Calculated properties

free-standing HfO2 slab (parent phase: tetragonal P42/nmc, orientation: (100), cation layers: 8), indexed with a = 3.6 Å, b = 3.6 Å, c = 5.2 Å, coverage of 5 H2O per 37 Å² on each surface / r2SCAN+rVV10 (remark: not checked against measurements) / energy of the uncleaved crystal above the bulk monoclinic phase (space group P21/c) 127.8 meV per cation